## amorphous 4:2:3 indium-gallium-zinc oxide, In atom (bonded to 5 O; 3.16 Å from the defect) at an O vacancy (charge 0; the missing O was bonded to 1 In, 1 Ga and 1 Zn; nearest metals Ga at 1.5 Å, Zn at 1.6 Å, In at 2.1 Å, In at 3.2 Å and In at 3.4 Å)
LAK on r2SCAN geometries results
remark: such values missed their lab check, which had only other elements; a learned potential made the glass; the sign means little, as η is near 1
quadrupole coupling C_Q of ¹¹⁵In: 200 MHz